Calculated properties

DFT-LDA gives a Pt-for-Co substitution (6-fold site) in Zr4Co7Si6 (space group Im-3m, #229) (1 in every 14 substituted) (remark: doubtful: it includes the strain energy of another functional's geometry) a substitutional energy of -0.96 eV.

rVV10 gives a P-for-Te substitution (site 4 of 8) in VMo3Te8 (space group Pm, #6) (1 in every 16 substituted) a substitutional energy of 0.30 eV.

PET-OMat-S (machine-learned potential) predicts that a Ni-for-Ge substitution in Ti4Si3Ge (space group Fmmm, #69) (1 in every 4 substituted) has a substitutional energy of -0.52 eV.

GGA-PBE predicts that a Fe-for-Pd substitution in PtPdSi (space group F-43m, #216) (1 in every 8 substituted) (remark: doubtful) has a substitutional energy of 0.54 eV.

PET-OMat-S (machine-learned potential) predicts that In substituting for Ge in GeCu2O4 (space group Fddd) (1 in 4) has a substitutional energy of 1.16 eV.

optB88-vdW predicts that a Se-for-S substitution (next to 1 Mo and 2 Ta) in TaMoS4 (space group Pmmn, #59) (1 in every 16 substituted) (remark: doubtful: it includes the strain energy of another functional's geometry) has a substitutional energy of 0.84 eV.

DFT-LDA predicts that Pb substituting for Ga in Cu2InGaO4 (space group P-3m1) (1 in 4) (remark: doubtful: it includes the strain energy of another functional's geometry) has a substitutional energy of 2.80 eV.

GGA-PBE predicts that As substituting for S in zinc-blende ZnS (space group F-43m) (1 in 16) has a substitutional energy of 2.52 eV.

BLYP predicts that a Se-for-Sb substitution (next to 1 Ga and 3 In) in InGa2AsSb2 (space group P3m1, #156) (1 in every 8 substituted) (remark: doubtful: it includes the strain energy of another functional's geometry) has a substitutional energy of -0.91 eV.

DFT-LDA predicts that a P-for-O substitution in rock-salt magnesium oxide (1 in every 16 substituted) (remark: doubtful: it includes the strain energy of another functional's geometry) has a substitutional energy of 9.99 eV.

GGA-PBEsol predicts that Fe substituting for Mo (next to 4 S and 2 Se) in Mo2S3Se (space group P-1) (1 in 8) (remark: doubtful: it includes the strain energy of another functional's geometry) has a substitutional energy of 2.65 eV.

GGA-PBE predicts that an As-for-Se substitution (site 2 of 2) in a sheet of Al6Te2SSe3 (1 in every 9 substituted) (remark: doubtful: it includes the strain energy of another functional's geometry) has a substitutional energy of 1.73 eV.